- tungsten(IV) telluride (WTe2) [P-62c]: r2SCAN+D4 interlayer sliding barrier 0.21 meV/Å², sliding energy barrier (higher value if there are two interlayer gaps) 0.21 meV/Å²
- AcNi2As2 [Pnma]: DFT (r2SCAN) volume 18.8 Å^3/atom
- ZnGeTeO6 [P312]: DFT (r2SCAN) volume 10.8 Å^3/atom
- ordered In0.5Al0.5P [Pna21]: HSEsol volume 22.4 Å^3/atom